Simulation summary

1. In2GaAl3N6 (Cm, #8), uniaxial strain ε = +2.4% along [100]: DFT (PBEsol) CBM effective mass 0.18 m_0
2. SrZnH2F2 (Cmmm, #65): DFT (PBE) CBM effective mass 0.70 m_0
3. α-NaS (P-62m, #189): PBE+D4 CBM effective mass 0.38 m_0
4. BiCl3, 2D slab: r2SCAN meta-GGA CBM effective mass 0.76 m_0
5. CsSrCl3 (Cmcm, #63), (100)-plane biaxial strain: +1.5%, cell clamped out of plane: PBEsol+D3(BJ) (remark: doubtful: it relaxed to a cell whose proportions differ from the given one's by over 8%) CBM effective mass 0.69 m_0
6. CaSrZr2O6 (P4/mmm, #123): revTPSS CBM effective mass 0.50 m_0
7. α-cristobalite-like CO2 (P41212): DFT (PBEsol) CBM effective mass 0.92 m_0
8. P2O5 (Fdd2): DFT (PBEsol) CBM effective mass 0.55 m_0
9. LaYO3 (P-3m1, #164): DFT (PBE) CBM effective mass 1.09 m_0
10. 21R-SiC (R3m, #160), uniaxially strained by +4.5% along [1-100], zero transverse strain: DFT (PBE) CBM effective mass 0.40 m_0 [measured: unstrained SiC (α, P63mc): electron mass 0.6 m_e (averaged effective mass)]
11. YScAl2N4 (Pmm2, #25), -2.25% (100) biaxial strain: DFT (PBE) CBM effective mass 0.35 m_0
12. HgZnS2 (P63mc), at 1.5 GPa: DFT (PBE) CBM effective mass 0.07 m_0